Calculated properties

Within r2SCAN+rVV10, an unsupported (110) nanosheet comprising 8 cationic layers of m-ZrO<sub>2</sub> (P21/c) (surface oxygen replaced by fluorine (2 F per O), 3 O exchanged per side per 39 Å²) (remark: not checked against measurements) is found to have an avg. cation Bader charge, cation layer no. 1 from surface, avg. of both faces of 2.74 e, an avg. cation Bader charge, cation layer no. 2 from surface, avg. of both faces of 2.73 e, an avg. cation Bader charge, cation layer no. 3 from surface, avg. of both faces of 2.67 e and an avg. cation Bader charge, cation layer no. 4 from surface, avg. of both faces of 2.67 e.
Within HSE06-D3(BJ)//r2SCAN+rVV10, the reaction N-H* + Hf(MeCp)2Me(OMe) → N-Hf(MeCp)2(OMe)* + CH4 (Hf(MeCp)2Me(OMe) = methoxo(methyl)bis(methylcyclopentadienyl)hafnium) at a full inhibitor layer of acetylacetone (enol) (bound by Hacac + NH2* → C5H7O2* + NH3; 3.4 per nm²), less one molecule per cell, on amorphous Si<sub>3</sub>N<sub>4</sub>, surface groups: 4.3 NH<sub>2</sub>/nm² + 4.3 NH/nm² (1.16 nm² surface unit cell) (remark: not checked against measurements; its edge-sharing tetrahedra may be unusually reactive; one patch of a glass that a learned potential made; the slab has a lower form) is found to have an E(adsorbed products) − E(separated reactants) of 0.40 eV.